Relaxed structures from a DFT study of Ge on As's site at the Ga core of the 30° Shockley partial in GaAs (F-43m)

They can include metastable forms and reference structures, such as a clean host or a free molecule. Learned potentials proposed many of the starting structures, and made any amorphous part.

The defect in the dipole's cell (As287Ga288Ge, charge -1), relaxed in r2SCAN:
576
Lattice="21.4436 -19.6645 0.9696 20.3312 19.6645 -0.8532 0 0 16.0337" pbc="T T T"
As 12.495 9.409 -0.36
Ga 28.725 10.23 -0.285
As 17.195 6.133 -0.183
As 24.143 6.121 -0.156
Ga 19.517 6.94 -0.15
Ga 26.453 6.929 -0.201
As 19.491 9.394 -0.163
As 26.427 9.385 -0.211
Ga 14.831 10.216 -0.233
Ga 21.81 10.204 -0.156
As 14.857 12.675 -0.206
As 21.913 2.85 -0.071
Ga 17.261 3.682 -0.118
Ga 24.22 3.669 -0.094
As 21.808 12.66 -0.122
Ga 17.189 13.488 -0.131
Ga 24.119 13.475 -0.149
As 24.139 15.931 -0.075
Ga 22.024 0.399 0.046
As 17.253 15.943 -0.046
Ga 19.584 16.778 -0.019
As 12.969 -0.456 0.141
Ga 15.214 0.414 0.053
Ga 26.861 -2.853 0.237
Ga 12.986 -2.919 0.288
As 29.295 -6.934 0.401
As 31.646 -3.584 0.395
Ga 10.729 -6.309 0.473
Ga 31.624 -6.063 0.495
As 10.757 -3.897 0.476
As 8.389 -7 0.591
Ga 6.101 -2.9 0.72
Ga 34.006 -2.807 0.86
As 6.141 -0.424 0.86
Ga 3.903 0.445 0.967
As 41.226 -0.423 1.099
Ga 38.936 0.413 1.159
As 4.22 2.887 1.204
As 34.167 -0.371 1.275
Ga 6.581 3.69 1.267
As 6.637 6.147 1.369
Ga 34.477 3.755 1.505
As 34.534 6.195 1.544
Ga 8.981 6.933 1.557
Ga 11.329 10.257 1.618
As 11.427 2.811 1.683
As 32.189 2.98 1.683
As 13.689 6.132 1.721
Ga 29.934 6.981 1.712
As 29.883 9.432 1.681
As 9.583 -0.621 1.764
Ga 13.743 3.676 1.798
As 27.623 6.141 1.78
Ga 16.018 6.946 1.806
As 16.002 9.402 1.785
As 22.965 9.386 1.843
Ga 18.329 10.212 1.839
Ga 25.279 10.195 1.807
As 25.266 12.65 1.835
As 18.433 2.857 1.91
As 25.386 2.856 1.912
Ga 20.747 3.67 1.921
Ga 27.687 3.687 1.863
As 20.68 6.123 1.862
Ga 22.996 6.932 1.855
As 18.342 12.669 1.875
Ga 20.663 13.486 1.894
As 23.217 -0.42 2.048
As 30.041 -0.409 1.958
Ga 25.519 0.405 2.011
As 20.712 15.942 1.977
Ga 23.028 16.774 1.958
As 16.277 -0.415 2.113
Ga 11.765 0.396 2.075
Ga 18.575 0.408 2.069
As 18.729 -16.788 2.208
Ga 21.039 -15.957 2.175
As 21.041 -3.686 2.19
Ga 16.407 -2.868 2.217
Ga 23.353 -2.87 2.192
As 21.107 -13.502 2.251
Ga 16.495 -12.677 2.305
Ga 23.424 -12.684 2.261
As 16.5 -10.223 2.337
As 23.448 -10.227 2.289
Ga 18.804 -9.408 2.29
Ga 25.771 -9.413 2.332
As 18.787 -6.954 2.274
As 25.766 -6.957 2.306
Ga 21.097 -6.139 2.257
As 14.116 -3.705 2.307
As 28.051 -3.679 2.284
Ga 30.372 -2.817 2.32
Ga 14.152 -6.161 2.354
Ga 28.091 -6.132 2.377
Ga 9.557 -3.011 2.408
Ga 32.173 0.649 2.378
As 30.449 -10.255 2.484
Ga 11.869 -9.453 2.48
As 11.861 -7.003 2.497
As 32.794 -6.933 2.535
Ga 7.237 -6.203 2.616
As 7.251 -3.756 2.67
Ga 7.495 0.416 2.746
Ga 35.138 -6.15 2.757
As 35.193 -3.695 2.842
Ga 37.548 -2.888 2.937
As 2.835 -0.424 2.975
Ga 0.55 0.421 3.036
As 37.791 -0.435 3.145
Ga 35.507 0.372 3.241
As 7.796 2.83 3.26
As 35.611 2.858 3.46
Ga 10.17 3.589 3.609
As 10.164 6.075 3.594
Ga 33.327 6.966 3.56
As 12.495 9.408 3.65
Ga 31.081 3.89 3.692
Ge 31.046 6.258 3.678
Ga 12.493 6.934 3.7
Ga 28.751 10.214 3.718
As 28.851 2.848 3.846
As 14.927 2.855 3.845
As 17.19 6.126 3.826
Ga 26.479 6.935 3.801
As 19.492 9.393 3.845
As 26.44 9.392 3.798
Ga 14.829 10.221 3.777
As 14.849 12.682 3.807
As 21.919 2.854 3.935
Ga 17.254 3.671 3.895
Ga 24.224 3.671 3.91
As 24.163 6.125 3.856
Ga 19.513 6.937 3.859
Ga 21.813 10.206 3.851
As 21.82 12.665 3.885
Ga 17.181 13.489 3.882
Ga 24.135 13.484 3.857
As 24.183 15.945 3.93
Ga 22.062 0.404 4.043
Ga 28.903 0.383 3.981
As 17.235 15.944 3.974
Ga 19.563 16.775 3.995
As 19.767 -0.416 4.064
As 26.62 -0.43 4.058
Ga 15.056 0.41 4.087
As 22.184 -16.782 4.173
Ga 17.57 -15.963 4.23
Ga 24.511 -15.951 4.185
As 17.578 -3.687 4.218
As 24.526 -3.696 4.22
Ga 19.879 -2.867 4.185
As 12.732 -0.435 4.198
As 17.638 -13.505 4.298
As 24.584 -13.496 4.269
Ga 19.944 -12.686 4.264
Ga 26.915 -12.682 4.332
As 19.962 -10.229 4.292
Ga 22.276 -9.413 4.29
As 15.331 -6.959 4.341
As 22.262 -6.958 4.271
Ga 17.63 -6.139 4.28
Ga 24.581 -6.147 4.295
Ga 12.939 -2.886 4.3
Ga 26.843 -2.869 4.253
As 13.061 -10.25 4.439
As 26.95 -10.221 4.351
Ga 15.341 -9.409 4.352
As 29.298 -6.931 4.408
As 31.66 -3.582 4.4
Ga 29.284 -9.403 4.46
Ga 10.671 -6.146 4.488
Ga 31.629 -6.062 4.5
As 10.637 -3.663 4.5
As 8.384 -6.996 4.604
Ga 6.171 -2.901 4.722
As 6.417 -0.436 4.817
Ga 34.044 -2.846 4.853
Ga 4.091 0.418 4.938
Ga 32.261 0.641 4.863
As 41.154 -0.424 5.128
Ga 38.865 0.416 5.201
As 4.249 2.875 5.202
As 34.388 -0.439 5.272
Ga 6.596 3.68 5.261
As 6.647 6.141 5.365
Ga 34.496 3.761 5.485
As 34.543 6.2 5.535
As 32.223 2.957 5.63
Ga 8.986 6.933 5.558
Ga 11.328 10.259 5.625
As 11.385 2.787 5.714
As 13.677 6.115 5.734
Ga 29.931 6.989 5.662
As 29.882 9.438 5.726
Ga 13.723 3.651 5.815
Ga 27.678 3.692 5.819
As 27.624 6.147 5.81
Ga 16.01 6.936 5.814
As 15.999 9.394 5.791
Ga 18.328 10.207 5.845
Ga 25.278 10.19 5.811
As 25.26 12.643 5.849
As 30.24 -0.355 5.946
As 18.438 2.857 5.917
As 25.379 2.857 5.921
Ga 20.751 3.67 5.928
As 20.682 6.122 5.869
Ga 22.997 6.931 5.858
As 22.964 9.384 5.851
As 18.345 12.663 5.879
Ga 20.666 13.485 5.896
Ga 18.593 0.408 6.041
Ga 25.482 0.405 6.047
As 20.719 15.942 5.974
Ga 23.035 16.78 5.951
As 16.302 -0.421 6.061
As 23.191 -0.423 6.076
As 18.715 -16.786 6.22
Ga 21.029 -15.955 6.187
As 21.038 -3.687 6.205
Ga 16.409 -2.874 6.21
Ga 23.349 -2.872 6.204
As 21.102 -13.5 6.261
Ga 16.503 -12.673 6.325
Ga 23.419 -12.676 6.271
As 16.503 -10.22 6.346
As 23.448 -10.221 6.298
Ga 18.806 -9.407 6.303
Ga 25.774 -9.405 6.343
As 18.786 -6.953 6.288
As 25.773 -6.948 6.314
Ga 14.157 -6.165 6.345
Ga 21.095 -6.14 6.27
As 14.118 -3.71 6.285
As 28.073 -3.66 6.288
Ga 30.399 -2.781 6.318
Ga 11.625 0.385 6.272
Ga 11.869 -9.455 6.43
As 11.864 -7.008 6.437
Ga 28.102 -6.119 6.384
As 30.451 -10.256 6.49
As 32.79 -6.931 6.546
Ga 7.231 -6.215 6.633
Ga 9.524 -3.009 6.625
As 7.225 -3.773 6.715
Ga 35.132 -6.147 6.778
As 35.177 -3.69 6.879
As 2.873 -0.416 6.914
Ga 7.352 0.437 6.947
Ga 37.527 -2.876 6.958
Ga 0.583 0.421 6.991
As 37.708 -0.418 7.201
As 9.516 -0.614 7.256
Ga 35.412 0.447 7.331
As 7.758 2.856 7.288
As 35.599 2.903 7.476
Ga 10.148 3.607 7.631
As 10.155 6.086 7.605
Ga 33.365 6.98 7.556
Ga 31.094 3.734 7.664
As 31.058 6.186 7.675
Ga 12.488 6.937 7.708
As 12.495 9.409 7.657
Ga 28.726 10.229 7.727
As 28.818 2.888 7.836
As 17.195 6.133 7.834
Ga 26.456 6.929 7.807
As 26.429 9.385 7.809
Ga 14.831 10.216 7.784
As 14.857 12.675 7.812
Ga 29.003 0.447 7.91
As 14.948 2.853 7.852
As 21.913 2.85 7.946
Ga 17.261 3.682 7.899
Ga 24.221 3.669 7.918
As 24.146 6.121 7.869
Ga 19.517 6.94 7.866
As 19.491 9.394 7.854
Ga 21.81 10.204 7.859
As 21.808 12.66 7.895
Ga 17.19 13.488 7.885
Ga 24.119 13.475 7.866
As 24.139 15.931 7.941
As 26.701 -0.407 8.033
As 17.254 15.943 7.97
Ga 19.584 16.777 7.997
As 19.722 -0.417 8.082
Ga 15.214 0.414 8.07
Ga 22.025 0.399 8.063
As 22.193 -16.783 8.171
Ga 17.576 -15.959 8.248
Ga 24.521 -15.954 8.182
As 17.559 -3.687 8.228
As 24.54 -3.683 8.226
Ga 19.863 -2.868 8.195
As 12.969 -0.456 8.159
As 17.647 -13.502 8.314
As 24.589 -13.498 8.268
Ga 19.952 -12.684 8.278
Ga 26.921 -12.692 8.334
As 19.969 -10.226 8.302
Ga 22.282 -9.408 8.3
As 22.271 -6.953 8.279
Ga 17.614 -6.143 8.29
Ga 24.59 -6.137 8.302
Ga 12.986 -2.919 8.305
Ga 26.861 -2.854 8.252
As 13.024 -10.228 8.441
As 26.951 -10.228 8.357
Ga 15.33 -9.42 8.357
As 15.309 -6.964 8.351
As 29.294 -6.934 8.418
As 31.643 -3.584 8.411
Ga 29.283 -9.407 8.467
Ga 10.729 -6.308 8.485
Ga 31.624 -6.064 8.512
As 10.757 -3.897 8.494
As 8.389 -7 8.618
Ga 6.101 -2.9 8.736
Ga 34.001 -2.805 8.877
As 6.141 -0.424 8.876
Ga 3.903 0.445 8.983
As 41.227 -0.424 9.115
Ga 38.937 0.412 9.176
As 4.221 2.887 9.22
As 34.163 -0.364 9.293
Ga 6.581 3.69 9.284
As 6.638 6.148 9.386
Ga 34.488 3.746 9.52
As 34.525 6.188 9.548
Ga 8.982 6.934 9.573
Ga 11.329 10.258 9.634
As 11.426 2.811 9.7
As 32.189 2.995 9.688
As 13.688 6.132 9.738
Ga 29.918 6.987 9.685
As 29.889 9.432 9.709
As 9.582 -0.621 9.782
Ga 13.742 3.676 9.814
As 27.623 6.135 9.806
Ga 16.017 6.946 9.822
As 16.002 9.401 9.802
Ga 25.275 10.198 9.82
As 18.432 2.856 9.928
As 25.385 2.857 9.928
Ga 20.746 3.67 9.938
Ga 27.687 3.679 9.864
As 20.676 6.122 9.881
Ga 22.991 6.933 9.872
As 22.962 9.387 9.861
Ga 18.328 10.212 9.855
As 18.342 12.669 9.891
As 25.264 12.652 9.853
Ga 20.662 13.486 9.909
As 30.043 -0.405 9.971
Ga 25.522 0.405 10.026
As 20.712 15.942 9.993
Ga 23.027 16.774 9.974
As 16.276 -0.417 10.131
As 23.22 -0.419 10.065
Ga 11.765 0.396 10.092
Ga 18.574 0.407 10.086
As 18.732 -16.79 10.225
Ga 21.042 -15.958 10.193
As 21.042 -3.686 10.207
Ga 16.407 -2.871 10.234
Ga 23.355 -2.869 10.209
As 21.112 -13.503 10.27
Ga 16.496 -12.674 10.327
Ga 23.428 -12.683 10.279
As 23.45 -10.226 10.306
Ga 18.806 -9.409 10.307
Ga 25.773 -9.411 10.35
As 18.787 -6.955 10.291
As 25.767 -6.955 10.323
Ga 21.098 -6.139 10.274
As 14.115 -3.707 10.324
As 28.052 -3.676 10.301
Ga 30.374 -2.815 10.337
As 16.499 -10.222 10.351
Ga 14.153 -6.164 10.368
Ga 28.093 -6.131 10.395
Ga 9.556 -3.01 10.425
Ga 32.171 0.658 10.393
As 30.45 -10.255 10.501
Ga 11.875 -9.45 10.479
As 11.86 -7.003 10.512
As 32.794 -6.932 10.552
Ga 7.234 -6.197 10.634
As 7.25 -3.752 10.688
Ga 35.137 -6.148 10.774
Ga 7.495 0.417 10.763
As 35.192 -3.691 10.859
Ga 37.548 -2.889 10.953
As 2.836 -0.424 10.992
Ga 0.551 0.42 11.052
As 37.791 -0.436 11.162
Ga 35.507 0.368 11.258
As 7.796 2.831 11.276
As 35.617 2.855 11.475
Ga 10.17 3.59 11.626
As 10.164 6.075 11.611
Ga 33.381 6.982 11.577
Ga 31.091 3.848 11.707
As 31.05 6.262 11.695
Ga 12.493 6.934 11.716
As 12.495 9.408 11.666
Ga 28.741 10.218 11.735
As 17.186 6.125 11.843
Ga 26.47 6.942 11.817
As 26.433 9.396 11.815
Ga 14.829 10.221 11.794
As 14.849 12.683 11.822
As 14.925 2.854 11.862
As 28.844 2.865 11.86
Ga 17.252 3.671 11.912
Ga 24.224 3.67 11.927
As 24.159 6.124 11.872
Ga 19.509 6.937 11.875
As 19.49 9.393 11.861
Ga 21.809 10.208 11.868
As 21.818 12.666 11.902
Ga 17.181 13.489 11.899
Ga 24.132 13.486 11.874
As 24.182 15.947 11.947
Ga 28.917 0.386 11.998
As 21.918 2.854 11.951
As 17.236 15.944 11.99
Ga 19.564 16.775 12.011
As 19.766 -0.418 12.081
As 26.63 -0.419 12.075
Ga 15.055 0.409 12.104
Ga 22.061 0.403 12.06
As 22.187 -16.783 12.19
Ga 17.578 -15.965 12.246
Ga 24.513 -15.95 12.201
As 17.576 -3.692 12.235
As 24.531 -3.69 12.237
Ga 19.877 -2.87 12.202
As 12.731 -0.437 12.215
As 17.641 -13.506 12.315
As 24.588 -13.496 12.286
Ga 19.949 -12.685 12.28
Ga 26.918 -12.681 12.349
As 19.964 -10.228 12.309
Ga 22.279 -9.41 12.307
As 22.264 -6.956 12.288
Ga 17.627 -6.145 12.297
Ga 24.585 -6.143 12.312
Ga 12.939 -2.887 12.317
Ga 26.85 -2.862 12.27
As 26.951 -10.22 12.368
Ga 15.345 -9.419 12.368
As 15.325 -6.968 12.358
As 29.299 -6.93 12.425
As 31.661 -3.58 12.416
As 13.047 -10.245 12.455
Ga 29.285 -9.402 12.477
Ga 10.671 -6.148 12.504
Ga 31.63 -6.061 12.517
As 10.636 -3.665 12.517
As 8.383 -6.994 12.62
Ga 6.169 -2.897 12.738
As 6.416 -0.433 12.834
Ga 34.042 -2.842 12.87
Ga 32.259 0.653 12.876
Ga 4.09 0.419 12.955
As 41.155 -0.425 13.145
Ga 38.867 0.415 13.218
As 4.249 2.876 13.219
As 34.382 -0.431 13.29
Ga 6.597 3.68 13.278
As 6.648 6.142 13.383
Ga 34.511 3.751 13.502
As 34.534 6.191 13.563
Ga 8.987 6.934 13.575
Ga 11.329 10.26 13.642
As 11.384 2.787 13.731
As 32.228 2.974 13.657
Ga 29.911 6.997 13.728
As 29.887 9.439 13.732
Ga 13.723 3.651 13.832
As 13.676 6.115 13.751
As 27.618 6.14 13.818
Ga 16.009 6.936 13.831
As 15.998 9.394 13.808
Ga 25.273 10.193 13.831
As 18.437 2.856 13.933
As 25.378 2.857 13.939
Ga 20.75 3.67 13.944
Ga 27.678 3.685 13.852
As 20.677 6.122 13.884
Ga 22.991 6.932 13.873
As 22.961 9.385 13.867
Ga 18.327 10.207 13.863
As 25.258 12.646 13.865
As 18.344 12.664 13.896
Ga 20.665 13.485 13.914
As 30.246 -0.347 13.968
As 20.719 15.942 13.991
Ga 23.035 16.781 13.968
As 16.301 -0.422 14.077
As 23.193 -0.422 14.093
Ga 18.592 0.407 14.058
Ga 25.485 0.405 14.066
As 18.718 -16.787 14.237
Ga 21.032 -15.956 14.203
As 21.039 -3.687 14.222
Ga 16.408 -2.875 14.227
Ga 23.35 -2.871 14.221
As 21.106 -13.5 14.276
Ga 16.502 -12.672 14.335
Ga 23.422 -12.675 14.287
As 23.45 -10.219 14.314
Ga 18.807 -9.408 14.32
As 18.785 -6.954 14.305
As 25.775 -6.946 14.331
Ga 21.096 -6.14 14.286
As 14.117 -3.712 14.302
As 28.076 -3.656 14.306
Ga 30.403 -2.779 14.337
Ga 11.625 0.385 14.289
As 16.501 -10.22 14.366
Ga 25.776 -9.404 14.36
Ga 14.158 -6.167 14.365
Ga 28.104 -6.116 14.401
As 30.451 -10.256 14.507
Ga 11.876 -9.453 14.463
As 11.863 -7.008 14.455
As 32.791 -6.931 14.563
Ga 7.228 -6.21 14.648
Ga 9.523 -3.009 14.642
As 7.224 -3.769 14.73
Ga 35.132 -6.146 14.793
As 35.178 -3.69 14.893
As 2.873 -0.416 14.931
Ga 37.529 -2.876 14.974
Ga 0.582 0.422 15.008
Ga 7.351 0.438 14.964
As 37.709 -0.418 15.217
As 9.516 -0.614 15.272
As 7.758 2.857 15.305
Ga 35.412 0.446 15.351
As 35.6 2.902 15.5
Ga 10.148 3.607 15.648
As 10.155 6.086 15.623
Ga 33.366 6.979 15.594
Ga 31.096 3.734 15.704
As 31.06 6.185 15.694
Ga 12.489 6.937 15.725
Ga 29.004 0.448 15.933
As 14.948 2.853 15.869
As 28.819 2.89 15.864
As 19.722 -0.417 16.098
As 26.701 -0.407 16.052
As 22.193 -16.783 16.189
Ga 24.52 -15.953 16.199
As 17.559 -3.687 16.245
As 24.541 -3.683 16.243
Ga 19.863 -2.868 16.212
Ga 17.576 -15.96 16.262
As 17.646 -13.502 16.323
As 24.588 -13.498 16.285
Ga 19.951 -12.683 16.289
As 19.968 -10.226 16.318
Ga 22.282 -9.408 16.316
As 22.271 -6.953 16.296
Ga 17.614 -6.143 16.308
Ga 24.59 -6.137 16.319
Ga 26.921 -12.692 16.35
As 26.951 -10.228 16.374
Ga 15.33 -9.42 16.381
As 15.309 -6.964 16.371
As 13.024 -10.229 16.469
Ga 29.283 -9.407 16.484
